DFT results

Formula & System & Method & Remark & Result \\
\hline
OH on C$_6$H$_6$/Mo(110) at a precoverage of 1.7 C$_6$H$_6$/nm² & 1.75 nm² cell & r2SCAN+rVV10//rev-vdW-DF2 & the same calculation in rev-vdW-DF2 missed its lab check on clean surfaces & ΔE$_{form}$ (ref. H$_2$O(g) and H$_2$(g)) -1.43 eV \\
Hf(HN(CH3)2)(N(CH3)2)CpN adsorbed on Hf/N-terminated HfN(100) & - & RPBE//rev-vdW-DF2 & the same calculation in rev-vdW-DF2 missed its lab check; some starts fell apart, so it may be short-lived & formation energy ΔE$_f$ with respect to solid hafnium and gaseous CH$_4$, NH$_3$ and H$_2$ 9.03 eV \\
CH$_2$CHCH$_2$ on Al/Ir-terminated IrAl(110) at an initial Al adatom coverage of 3.9 × 10¹⁴ cm⁻² & 1.02 nm² cell & r2SCAN+rVV10//rev-vdW-DF2 & the same calculation in rev-vdW-DF2 missed its lab check on clean surfaces & ΔE$_{form}$ (ref. CH$_4$(g) and H$_2$(g)) 1.57 eV; coverage-induced change in adsorption energy from the clean surface (positive if weaker) -0.53 eV \\
interstitial O in amorphous In-Ga-O with an In/Ga atomic ratio of 1/1 & at a site where it rests at charge 0 as a peroxide ion, with O bonded to Ga at 1.94 Å, In at 2.27 Å, and O bonded to Ga at 1.89 Å, Ga at 2.07 Å, Fermi level at the conduction band minimum, against ½O2 & HISS & a learned potential made the glass; not checked against measurements, and a related check on crystals missed; a single hole may be bound too weakly; one site in one model & formation energy in charge state -1 0.14 eV \\
H interstitial near where Al$_2$SiO$_5$ meets the (0001) face of GaN & 1.8 Å into the GaN from interface 1, the Ga face, (0001), of GaN against Al2SiO5, bonded to 1 N at charge +1, bonded to 1 Ga at charge -1, Fermi level at the VBM of GaN, against H2 molecules & HISS & one site in one model; not checked against measurements & defect formation energy in charge state +1 -1.72 eV \\
F on O's site in amorphous In-Ga oxide (In:Ga = 1:2) & at an O site originally bonded to Ga at 1.87 Å, Ga at 1.88 Å, Ga at 2.04 Å, Fermi level at the conduction band minimum, against ½F2 and ½O2 & r²SCAN & a learned potential made the glass; not checked against measurements; one site in one model; includes a lasting rearrangement of the glass & formation energy in charge state +1 -0.43 eV \\
CHCHCCHC adsorbed on Al-terminated NiAl(100) & - & optB88-vdW//rev-vdW-DF2 & the same calculation in rev-vdW-DF2 missed its lab check & ΔE$_{form}$ (ref. CH$_4$(g) and H$_2$(g)) 4.96 eV \\
adsorbed H atom on H-precovered Ru(10-15), precoverage 11.8 × 10¹⁴ cm⁻² & 1.69 nm² cell & rev-vdW-DF2 & this method missed its lab check on clean surfaces & formation energy E$_f$ with respect to gaseous H$_2$ -0.34 eV \\
additional N atom adsorbed on the Si-terminated (10-12) surface of NbSi$_2$ carrying 2.0 preadsorbed N per nm² & 1.53 nm² cell & optB88-vdW//rev-vdW-DF2 & the same calculation in rev-vdW-DF2 missed its lab check on clean surfaces; the surface itself rearranges; the search may have missed a lower arrangement of the layer & ΔE$_{form}$ (ref. NH$_3$(g) and H$_2$(g)) -0.46 eV; coverage-induced change in adsorption energy from the clean surface (positive if weaker) 0.07 eV \\
substitutional La_Si near the interface of Si$_4$O$_5$N$_2$ with an Si(001) substrate & 1.5 Å into the amorphous Si4O5N2 from interface 2, at a site bonded to 1 N + 3 O, Fermi level at the VBM of Si, against double hcp La and Si & HSE & one site in one model; a hybrid's energy for a metal is a doubtful reference; not checked against measurements & defect formation energy in charge state +1 0.87 eV; defect formation energy in charge state 0 0.59 eV; defect formation energy in charge state -1 1.06 eV \\
SiH2Cl adsorbed on Si-terminated CoSi2(111) precovered with 1.8 PF3 per nm² & 1.12 nm² cell & RPBE//rev-vdW-DF2 & the same calculation in rev-vdW-DF2 missed its lab check on clean surfaces & formation energy (gas-phase references: SiH$_4$, HCl, H$_2$) -1.00 eV; coverage-induced change in adsorption energy from the clean surface (positive if weaker) 0.09 eV \\
Ta(NH)I3 adsorbed on N-terminated ε-TaN(10-11) & - & optB88-vdW//rev-vdW-DF2 & the same calculation in rev-vdW-DF2 missed its lab check; a pose with a barely broken bond is lower; some starts fell apart, so it may be short-lived & formation energy ΔE$_f$ with respect to solid tantalum and gaseous HI, NH$_3$ and H$_2$ -7.01 eV \\
cyclo[C(CH$_3$)CH(SiI$_2$)CHCHCH] adsorbed on a Sc/Si-terminated ScSi(010) slab (axes c < a < b) & - & RPBE//rev-vdW-DF2 & the same calculation in rev-vdW-DF2 missed its lab check; some starts fell apart, so it may be short-lived & formation energy ΔE$_f$ with respect to gaseous CH$_4$, SiH$_4$, HI and H$_2$ 5.05 eV \\
an O vacancy near the interface of amorphous La2O3 on amorphous HfO2 & 0.5 Å into the amorphous HfO2 from interface 1, at a site bonded to 2 Hf + 2 La, Fermi level at the VBM of amorphous La2O3, against O2 molecules & HISS & one site in one model; not checked against measurements & defect formation energy in charge state +1 2.41 eV; defect formation energy in charge state 0 6.58 eV; defect formation energy in charge state -1 11.48 eV; defect formation energy in charge state -2 16.48 eV \\
Ni(CH2CHCH) adsorbed on Ni/Si-terminated NiSi(010) (axes b < a < c) & - & r2SCAN+rVV10//rev-vdW-DF2 & the same calculation in rev-vdW-DF2 missed its lab check & formation energy, ΔE$_{form}$, using solid Ni, CH$_4$ gas and H$_2$ gas as references 1.95 eV \\
N on O's site near the interface of monoclinic HfO2(001) on amorphous SiO2 & 0.5 Å into the monoclinic HfO2 from interface 2, at a site bonded to 2 Hf + 1 Si, Fermi level at the VBM of monoclinic HfO2, against N2 molecules and O2 molecules & HISS & one site in one model; not checked against measurements & defect formation energy in charge state +2 2.28 eV; defect formation energy in charge state +1 3.80 eV; defect formation energy in charge state 0 5.19 eV; defect formation energy in charge state -1 8.01 eV \\
Al(CH$_3$CH(CH$_2$)CH$_3$)2 adsorbed on Al/Ru-terminated RuAl(110) & - & rev-vdW-DF2 & this method missed its lab check & formation energy, ΔE$_{form}$, using solid Al, CH$_4$ gas and H$_2$ gas as references 2.96 eV \\
O interstitial near where SiO$_2$ meets the (1-100) face of GaN & 0.5 Å into the amorphous SiO2 from interface 1, bonded to 2 Si at charge 0, bonded to 2 Si at charge -2, Fermi level at the VBM of GaN, against O2 molecules & HISS & one site in one model; the defect moves or rebonds away from this site; not converged with the cell's size; not checked against measurements & defect formation energy in charge state -2 4.88 eV \\
interstitial O in amorphous Ga-Zn-O with an Ga/Zn atomic ratio of 2/1 & at a site where it rests at charge 0 as a peroxide ion, with O bonded to Ga at 1.96 Å, Zn at 2.02 Å, and O bonded to Zn at 1.98 Å, Ga at 1.98 Å, Fermi level at the conduction band minimum, against ½O2 & r²SCAN & a learned potential made the glass; not checked against measurements, and a related check on crystals missed; one site in one model; includes a lasting rearrangement of the glass & formation energy in charge state -2 -1.98 eV \\
O interstitial in 2:1:2 (In:Ga:Zn) amorphous In-Ga-Zn oxide & at a site where it rests at charge 0 as a peroxide ion, with O bonded to Ga at 2.12 Å, In at 2.23 Å, and O bonded to Ga at 1.94 Å, Zn at 1.97 Å, Fermi level at the conduction band minimum, against ½O2 & HISS & a learned potential made the glass; not checked against measurements, and a related check on crystals missed; a single hole may be bound too weakly; one site in one model; includes a lasting rearrangement of the glass & formation energy in charge state -1 0.20 eV \\
atomic H adsorbed on Si-terminated NiSi2(111) precovered with 13.0 Ni per nm² & 1.15 nm² cell & rev-vdW-DF2 & this method missed its lab check on clean surfaces & formation energy E$_f$ with respect to gaseous H$_2$ -0.13 eV; coverage-induced change in adsorption energy from the clean surface (positive if weaker) 0.15 eV \\
atomic H adsorbed on Ir(211) precovered with 1.6 acac per nm² & 1.82 nm² cell, acac: acetylacetonate & optB88-vdW//rev-vdW-DF2 & the same calculation in rev-vdW-DF2 missed its lab check on clean surfaces; the layer has a lower arrangement that the search missed; the search may have missed a lower arrangement of the layer & formation energy E$_f$ with respect to gaseous H$_2$ -0.69 eV \\
Ta_ad on the Al-terminated Al$_3$Ta(110) slab already carrying 2.9 I adatoms per nm² & 1.4 nm² cell & rev-vdW-DF2 & this method missed its lab check on clean surfaces; an adsorbed state may be short-lived & ΔE$_{form}$ vs. Ta(s) 0.84 eV; coverage-induced change in adsorption energy from the clean surface (positive if weaker) -1.36 eV \\
NiCl on Ni-terminated δ-Ni$_2$Si(100) (b < a < c setting) with 13.4 Si nm⁻² preadsorbed & 1.05 nm² cell & rev-vdW-DF2 & this method missed its lab check on clean surfaces & formation energy, ΔE$_{form}$, using solid Ni, HCl gas and H$_2$ gas as references -1.16 eV; coverage-induced change in adsorption energy from the clean surface (positive if weaker) 0.18 eV \\
PH2 adsorbed on Al/Cu-terminated η2-CuAl(001) (axes b < c < a) & - & r2SCAN+rVV10//rev-vdW-DF2 & the same calculation in rev-vdW-DF2 missed its lab check & ΔE$_{form}$ (ref. PH$_3$(g) and H$_2$(g)) -1.30 eV \\
Al(hfac)Cl adsorbed on Al/Cu-terminated θ-CuAl2(101) & hfac: hexafluoroacetylacetonate & RPBE//rev-vdW-DF2 & the same calculation in rev-vdW-DF2 missed its lab check & E$_f$ vs. Al(s), HCl(g), H$_2$O(g), CH$_4$(g), HF(g) and H$_2$(g) 8.60 eV \\
interstitial O near the HfSiO$_4$/Si(001) interface & 0.7 Å into the Si from interface 2, the lower (001) face of Si against HfSiO4, bonded to 2 Si at charge 0, Fermi level at the VBM of Si, against O2 molecules & HISS & one site in one model; not checked against measurements & defect formation energy in charge state 0 -4.00 eV \\
Cl_O in amorphous Ga-Zn oxide (Ga:Zn = 1:1) & at an O site originally bonded to Ga at 1.85 Å, Ga at 1.89 Å, Zn at 1.97 Å, Fermi level at the conduction band minimum, against ½Cl2 and ½O2 & HISS & a learned potential made the glass; not checked against measurements; one site in one model; includes a lasting rearrangement of the glass & formation energy in charge state -1 2.93 eV \\
near-interfacial O_i defect in an a-Al$_2$O$_3$/a-InGaZnO$_4$ stack & 1.5 Å into the amorphous InGaZnO4 from interface 2, bonded to 1 Al + 1 O at charge 0, bonded to 1 Al + 2 In at charge -2, Fermi level at the VBM of amorphous InGaZnO4, against O2 molecules & HSE & one site in one model; not converged with the cell's size; not checked against measurements & defect formation energy in charge state -1 2.93 eV \\
single Si vacancy in the near-interface region of Si$_2$N$_2$O on (001)-oriented Si & 3.5 Å into the Si from interface 2, at a site bonded to 4 Si, Fermi level at the VBM of Si, against Si & HISS & one site in one model; includes a wider rearrangement of the stack; not checked against measurements & defect formation energy in charge state -2 5.40 eV \\
In on Hf's site near the interface of amorphous HfO2 on amorphous In2O3 & 0.4 Å into the amorphous HfO2 from interface 1, at a site bonded to 6 O, Fermi level at the VBM of amorphous In2O3, against tetragonal In and hcp Hf & HISS & one site in one model; a hybrid's energy for a metal is a doubtful reference; not checked against measurements & defect formation energy in charge state +1 5.11 eV; defect formation energy in charge state 0 7.62 eV \\
SiHOC(CH$_3$)(CHC(CH$_3$)(O)) on the (111) surface of platinum & - & rev-vdW-DF2 & this method missed its lab check & formation energy ΔE$_f$ with respect to gaseous CH$_4$, H$_2$O, SiH$_4$ and H$_2$ 1.83 eV \\